Simulation summary

* gas-phase reaction B(NEt2)3 + H2S → B(NEt2)2(SH) + HNEt2: transition-state theory on CCSD(T)//PBE0-D3(BJ) (remark: not checked against measurements; the barrier from the reactants' complex may be much higher) log10 of the pseudo-first-order rate constant in s⁻¹ at 100 Pa of co-reactant and 200 °C -6.3, log10 of the pseudo-first-order rate constant in s⁻¹ at 100 Pa of co-reactant and 300 °C -4.7, log10 of the pseudo-first-order rate constant in s⁻¹ at 100 Pa of co-reactant and 400 °C -3.6
* the gas-phase reaction SiF4 + NH3 → SiF3(NH2) + HF: transition-state theory on r2SCAN-D4//PBE0-D3(BJ) (remark: not checked against measurements; the barrier from the reactants' complex may be much higher) log10 of the pseudo-first-order rate constant in s⁻¹ at 100 Pa of co-reactant and 200 °C -7.4, log10 of the pseudo-first-order rate constant in s⁻¹ at 100 Pa of co-reactant and 300 °C -5.5, log10 of the pseudo-first-order rate constant in s⁻¹ at 100 Pa of co-reactant and 400 °C -4.2
* gas-phase reaction BH3 + NH3 → BH2(NH2) + H2: transition-state theory on ωB97M(2)//PBE0-D3(BJ) (remark: not checked against measurements; the barrier from the reactants' complex may be much higher) log10 of the pseudo-first-order rate constant in s⁻¹ at 100 Pa of co-reactant and 200 °C -0.8, log10 of the pseudo-first-order rate constant in s⁻¹ at 100 Pa of co-reactant and 300 °C -0.1, log10 of the pseudo-first-order rate constant in s⁻¹ at 100 Pa of co-reactant and 400 °C 0.4
* the gas-phase reaction AsMe3 + NH3 → AsMe2(NH2) + CH4: transition-state theory on r2SCAN-D4//PBE0-D3(BJ) (remark: not checked against measurements; the barrier from the reactants' complex may be much higher) log10 of the pseudo-first-order rate constant in s⁻¹ at 100 Pa of co-reactant and 200 °C -23.5, log10 of the pseudo-first-order rate constant in s⁻¹ at 100 Pa of co-reactant and 300 °C -18.8, log10 of the pseudo-first-order rate constant in s⁻¹ at 100 Pa of co-reactant and 400 °C -15.4
* gas-phase reaction Sn(NEt2)4 + H2O → Sn(NEt2)3(OH) + HNEt2: transition-state theory on ωB97M-V//PBE0-D3(BJ) (remark: not checked against measurements; the barrier from the reactants' complex may be much higher) log10 of the pseudo-first-order rate constant in s⁻¹ at 100 Pa of co-reactant and 200 °C 1.0, log10 of the pseudo-first-order rate constant in s⁻¹ at 100 Pa of co-reactant and 300 °C 1.2, log10 of the pseudo-first-order rate constant in s⁻¹ at 100 Pa of co-reactant and 400 °C 1.3
* gas-phase reaction Ir(EtCp)(C2H4)2 + NH3 → Ir(NH2)(C2H4)2 + EtCpH: transition-state theory on ωB97M-V//PBE0-D3(BJ) (remark: not checked against measurements; the saddle lies below the separated products; the barrier from the reactants' complex may be much higher) log10 of the pseudo-first-order rate constant in s⁻¹ at 100 Pa of co-reactant and 200 °C -17.6, log10 of the pseudo-first-order rate constant in s⁻¹ at 100 Pa of co-reactant and 300 °C -14.3, log10 of the pseudo-first-order rate constant in s⁻¹ at 100 Pa of co-reactant and 400 °C -11.9
* gas-phase reaction Ga(NEt2)3 + H2S → Ga(NEt2)2(SH) + HNEt2: transition-state theory on ωB97M(2)//PBE0-D3(BJ) (remark: not checked against measurements; the reactants first form a complex; the barrier from the reactants' complex may be much higher) log10 of the pseudo-first-order rate constant in s⁻¹ at 100 Pa of co-reactant and 200 °C 1.6, log10 of the pseudo-first-order rate constant in s⁻¹ at 100 Pa of co-reactant and 300 °C 1.6, log10 of the pseudo-first-order rate constant in s⁻¹ at 100 Pa of co-reactant and 400 °C 1.6
* the gas-phase reaction Ga(iPr-amd) + H2O → Ga(OH) + HiPr-amd, iPr-amd: N,N'-diisopropylacetamidinato: transition-state theory on ωB97M(2)//PBE0-D3(BJ) (remark: not checked against measurements; the saddle lies below the separated products; the reactants first form a complex; the barrier from the reactants' complex may be much higher) log10 of the pseudo-first-order rate constant in s⁻¹ at 100 Pa of co-reactant and 200 °C 2.5, log10 of the pseudo-first-order rate constant in s⁻¹ at 100 Pa of co-reactant and 300 °C 2.3, log10 of the pseudo-first-order rate constant in s⁻¹ at 100 Pa of co-reactant and 400 °C 2.2
* the gas-phase reaction Co(MeCp)2 + NH3 → Co(MeCp)(NH2) + MeCpH: transition-state theory on r2SCAN-D4//PBE0-D3(BJ) (remark: not checked against measurements; the saddle lies below the separated products; a ground state's spin is unsure; the products need a change of spin; the barrier from the reactants' complex may be much higher) log10 of the pseudo-first-order rate constant in s⁻¹ at 100 Pa of co-reactant and 200 °C -10.3, log10 of the pseudo-first-order rate constant in s⁻¹ at 100 Pa of co-reactant and 300 °C -8.1, log10 of the pseudo-first-order rate constant in s⁻¹ at 100 Pa of co-reactant and 400 °C -6.6
* gas-phase reaction Sb(OEt)3 + NH3 → Sb(NH2)(OEt)2 + EtOH: transition-state theory on ωB97M(2)//PBE0-D3(BJ) (remark: not checked against measurements; the barrier from the reactants' complex may be much higher) log10 of the pseudo-first-order rate constant in s⁻¹ at 100 Pa of co-reactant and 200 °C -7.4, log10 of the pseudo-first-order rate constant in s⁻¹ at 100 Pa of co-reactant and 300 °C -5.8, log10 of the pseudo-first-order rate constant in s⁻¹ at 100 Pa of co-reactant and 400 °C -4.7
* gas-phase reaction Ir(EtCp)(chd) + NH3 → Ir(NH2)(chd) + EtCpH, chd: 1,3-cyclohexadiene: transition-state theory on ωB97M(2)//PBE0-D3(BJ) (remark: not checked against measurements; the saddle lies below the separated products; the barrier from the reactants' complex may be much higher) log10 of the pseudo-first-order rate constant in s⁻¹ at 100 Pa of co-reactant and 200 °C -17.6, log10 of the pseudo-first-order rate constant in s⁻¹ at 100 Pa of co-reactant and 300 °C -14.2, log10 of the pseudo-first-order rate constant in s⁻¹ at 100 Pa of co-reactant and 400 °C -11.7
* gas-phase reaction Hf(OiPr)4 + HF → HfF(OiPr)3 + iPrOH: transition-state theory on ωB97M(2)//PBE0-D3(BJ) (remark: not checked against measurements; the saddle lies below the separated products; the reactants first form a complex; the barrier from the reactants' complex may be much higher) log10 of the pseudo-first-order rate constant in s⁻¹ at 100 Pa of co-reactant and 200 °C 5.7, log10 of the pseudo-first-order rate constant in s⁻¹ at 100 Pa of co-reactant and 300 °C 4.9, log10 of the pseudo-first-order rate constant in s⁻¹ at 100 Pa of co-reactant and 400 °C 4.4
* the gas-phase reaction Al(iPr)3 + NH3 → Al(iPr)2(NH2) + C3H8: transition-state theory on CCSD(T)//PBE0-D3(BJ) (remark: not checked against measurements; the barrier from the reactants' complex may be much higher) log10 of the pseudo-first-order rate constant in s⁻¹ at 100 Pa of co-reactant and 200 °C 0.9, log10 of the pseudo-first-order rate constant in s⁻¹ at 100 Pa of co-reactant and 300 °C 1.1, log10 of the pseudo-first-order rate constant in s⁻¹ at 100 Pa of co-reactant and 400 °C 1.2
* gas-phase reaction TiEt4 + H2O → TiEt3(OH) + C2H6: transition-state theory on CCSD(T)//PBE0-D3(BJ) (remark: not checked against measurements; the barrier from the reactants' complex may be much higher) log10 of the pseudo-first-order rate constant in s⁻¹ at 100 Pa of co-reactant and 200 °C 0.0, log10 of the pseudo-first-order rate constant in s⁻¹ at 100 Pa of co-reactant and 300 °C 0.2, log10 of the pseudo-first-order rate constant in s⁻¹ at 100 Pa of co-reactant and 400 °C 0.4
* the gas-phase reaction Ti(NMe2)4 + H2S → Ti(NMe2)3(SH) + HNMe2: transition-state theory on r2SCAN-D4//PBE0-D3(BJ) (remark: not checked against measurements; the barrier from the reactants' complex may be much higher) log10 of the pseudo-first-order rate constant in s⁻¹ at 100 Pa of co-reactant and 200 °C 3.5, log10 of the pseudo-first-order rate constant in s⁻¹ at 100 Pa of co-reactant and 300 °C 3.3, log10 of the pseudo-first-order rate constant in s⁻¹ at 100 Pa of co-reactant and 400 °C 3.2
* gas-phase reaction TaH5 + H2S → TaH4(SH) + H2: transition-state theory on CCSD(T)//PBE0-D3(BJ) (remark: not checked against measurements; the reactants first form a complex; the barrier from the reactants' complex may be much higher) log10 of the pseudo-first-order rate constant in s⁻¹ at 100 Pa of co-reactant and 200 °C 4.0, log10 of the pseudo-first-order rate constant in s⁻¹ at 100 Pa of co-reactant and 300 °C 3.8, log10 of the pseudo-first-order rate constant in s⁻¹ at 100 Pa of co-reactant and 400 °C 3.7
* gas-phase reaction AlBr3 + H2O → AlBr2(OH) + HBr: transition-state theory on PBE0-D3(BJ) (remark: not checked against measurements; the saddle lies below the separated products; the reactants first form a complex; the barrier from the reactants' complex may be much higher) log10 of the pseudo-first-order rate constant in s⁻¹ at 100 Pa of co-reactant and 200 °C 4.5, log10 of the pseudo-first-order rate constant in s⁻¹ at 100 Pa of co-reactant and 300 °C 4.4, log10 of the pseudo-first-order rate constant in s⁻¹ at 100 Pa of co-reactant and 400 °C 4.3
* the gas-phase reaction SiMe(NMe2)3 + HF → SiMeF(NMe2)2 + HNMe2: transition-state theory on ωB97M(2)//PBE0-D3(BJ) (remark: not checked against measurements; the barrier from the reactants' complex may be much higher) log10 of the pseudo-first-order rate constant in s⁻¹ at 100 Pa of co-reactant and 200 °C -0.5, log10 of the pseudo-first-order rate constant in s⁻¹ at 100 Pa of co-reactant and 300 °C -0.1, log10 of the pseudo-first-order rate constant in s⁻¹ at 100 Pa of co-reactant and 400 °C 0.3
* gas-phase reaction AlEt2Cl + H2O → AlEt2(OH) + HCl: transition-state theory on r2SCAN-D4//ωB97M-V (remark: not checked against measurements; the saddle lies below the separated products; the reactants first form a complex; the barrier from the reactants' complex may be much higher) log10 of the pseudo-first-order rate constant in s⁻¹ at 100 Pa of co-reactant and 200 °C 3.4, log10 of the pseudo-first-order rate constant in s⁻¹ at 100 Pa of co-reactant and 300 °C 3.2, log10 of the pseudo-first-order rate constant in s⁻¹ at 100 Pa of co-reactant and 400 °C 3.2
* the gas-phase reaction GaF3 + H2O → GaF2(OH) + HF: transition-state theory on ωB97M(2)//PBE0-D3(BJ) (remark: not checked against measurements; the saddle lies below the separated products; the reactants first form a complex; the barrier from the reactants' complex may be much higher) log10 of the pseudo-first-order rate constant in s⁻¹ at 100 Pa of co-reactant and 200 °C 5.8, log10 of the pseudo-first-order rate constant in s⁻¹ at 100 Pa of co-reactant and 300 °C 5.7, log10 of the pseudo-first-order rate constant in s⁻¹ at 100 Pa of co-reactant and 400 °C 5.3
* the gas-phase reaction Li(iPr-amd) + H2O → Li(OH) + HiPr-amd, iPr-amd: N,N'-diisopropylacetamidinato: transition-state theory on ωB97M(2)//PBE0-D3(BJ) (remark: not checked against measurements; the saddle lies below the separated products; the reactants first form a complex; the barrier from the reactants' complex may be much higher) log10 of the pseudo-first-order rate constant in s⁻¹ at 100 Pa of co-reactant and 200 °C 3.7, log10 of the pseudo-first-order rate constant in s⁻¹ at 100 Pa of co-reactant and 300 °C 4.3, log10 of the pseudo-first-order rate constant in s⁻¹ at 100 Pa of co-reactant and 400 °C 4.8
* gas-phase reaction WBr5 + H2 → WHBr4 + HBr: transition-state theory on PBE0-D3(BJ)//ωB97M-V (remark: not checked against measurements; spin-orbit coupling is treated only roughly) log10 of the pseudo-first-order rate constant in s⁻¹ at 100 Pa of co-reactant and 200 °C -5.1, log10 of the pseudo-first-order rate constant in s⁻¹ at 100 Pa of co-reactant and 300 °C -3.6, log10 of the pseudo-first-order rate constant in s⁻¹ at 100 Pa of co-reactant and 400 °C -2.5
* the gas-phase reaction ZnCl2 + HF → ZnFCl + HCl: transition-state theory on PBE0-D3(BJ) (remark: not checked against measurements; the saddle lies below the separated products; the barrier from the reactants' complex may be much higher) log10 of the pseudo-first-order rate constant in s⁻¹ at 100 Pa of co-reactant and 200 °C 0.3, log10 of the pseudo-first-order rate constant in s⁻¹ at 100 Pa of co-reactant and 300 °C 1.0, log10 of the pseudo-first-order rate constant in s⁻¹ at 100 Pa of co-reactant and 400 °C 1.5
* gas-phase reaction Nb(OEt)5 + HF → NbF(OEt)4 + EtOH: transition-state theory on r2SCAN-D4//PBE0-D3(BJ) (remark: not checked against measurements; the reactants first form a complex; a lower saddle may have been missed; the barrier from the reactants' complex may be much higher) log10 of the pseudo-first-order rate constant in s⁻¹ at 100 Pa of co-reactant and 200 °C 6.6, log10 of the pseudo-first-order rate constant in s⁻¹ at 100 Pa of co-reactant and 300 °C 5.8, log10 of the pseudo-first-order rate constant in s⁻¹ at 100 Pa of co-reactant and 400 °C 5.3
* the gas-phase reaction SiMe4 + H2S → SiMe3(SH) + CH4: transition-state theory on ωB97M-V//PBE0-D3(BJ) (remark: not checked against measurements; the barrier from the reactants' complex may be much higher) log10 of the pseudo-first-order rate constant in s⁻¹ at 100 Pa of co-reactant and 200 °C -21.1, log10 of the pseudo-first-order rate constant in s⁻¹ at 100 Pa of co-reactant and 300 °C -16.9, log10 of the pseudo-first-order rate constant in s⁻¹ at 100 Pa of co-reactant and 400 °C -13.9
* gas-phase reaction VMe4 + H2O → VMe3(OH) + CH4: transition-state theory on ωB97M(2)//PBE0-D3(BJ) (remark: not checked against measurements; the barrier from the reactants' complex may be much higher) log10 of the pseudo-first-order rate constant in s⁻¹ at 100 Pa of co-reactant and 200 °C -0.8, log10 of the pseudo-first-order rate constant in s⁻¹ at 100 Pa of co-reactant and 300 °C -0.3, log10 of the pseudo-first-order rate constant in s⁻¹ at 100 Pa of co-reactant and 400 °C 0.1
* gas-phase reaction Hf(NEtMe)4 + HF → HfF(NEtMe)3 + HNEtMe: transition-state theory on r2SCAN-D4//PBE0-D3(BJ) (remark: not checked against measurements; the reactants first form a complex; a lower saddle may have been missed; the barrier from the reactants' complex may be much higher) log10 of the pseudo-first-order rate constant in s⁻¹ at 100 Pa of co-reactant and 400 °C 6.4
* gas-phase reaction SiMe2(OMe)2 + HF → SiMe2F(OMe) + MeOH: transition-state theory on r2SCAN-D4//PBE0-D3(BJ) (remark: not checked against measurements; the barrier from the reactants' complex may be much higher) log10 of the pseudo-first-order rate constant in s⁻¹ at 100 Pa of co-reactant and 200 °C -2.9, log10 of the pseudo-first-order rate constant in s⁻¹ at 100 Pa of co-reactant and 300 °C -2.0, log10 of the pseudo-first-order rate constant in s⁻¹ at 100 Pa of co-reactant and 400 °C -1.3
* the gas-phase reaction PdCp(allyl) + H2 → PdCpH + propene: transition-state theory on r2SCAN-D4//PBE0-D3(BJ) (remark: not checked against measurements; the saddle lies below the separated products; oxidative addition wasn't searched) log10 of the pseudo-first-order rate constant in s⁻¹ at 100 Pa of co-reactant and 200 °C -8.5, log10 of the pseudo-first-order rate constant in s⁻¹ at 100 Pa of co-reactant and 300 °C -6.3, log10 of the pseudo-first-order rate constant in s⁻¹ at 100 Pa of co-reactant and 400 °C -4.7
* gas-phase reaction Ta(OMe)5 + SiH4 → TaH(OMe)4 + SiH3(OMe): transition-state theory on CCSD(T)//PBE0-D3(BJ) (remark: not checked against measurements; the saddle lies below the separated products) log10 of the pseudo-first-order rate constant in s⁻¹ at 100 Pa of co-reactant and 200 °C -1.8, log10 of the pseudo-first-order rate constant in s⁻¹ at 100 Pa of co-reactant and 300 °C -1.2, log10 of the pseudo-first-order rate constant in s⁻¹ at 100 Pa of co-reactant and 400 °C -0.8
* the gas-phase reaction Si(nPr)(OMe)3 + HF → Si(nPr)F(OMe)2 + MeOH: transition-state theory on r2SCAN-D4//PBE0-D3(BJ) (remark: not checked against measurements; the barrier from the reactants' complex may be much higher) log10 of the pseudo-first-order rate constant in s⁻¹ at 100 Pa of co-reactant and 200 °C -2.8, log10 of the pseudo-first-order rate constant in s⁻¹ at 100 Pa of co-reactant and 300 °C -1.9, log10 of the pseudo-first-order rate constant in s⁻¹ at 100 Pa of co-reactant and 400 °C -1.3
* gas-phase reaction TeMe2 + H2O → TeMe(OH) + CH4: transition-state theory on CCSD(T)//PBE0-D3(BJ) (remark: not checked against measurements; the barrier from the reactants' complex may be much higher) log10 of the pseudo-first-order rate constant in s⁻¹ at 100 Pa of co-reactant and 200 °C -26.5, log10 of the pseudo-first-order rate constant in s⁻¹ at 100 Pa of co-reactant and 300 °C -21.4, log10 of the pseudo-first-order rate constant in s⁻¹ at 100 Pa of co-reactant and 400 °C -17.7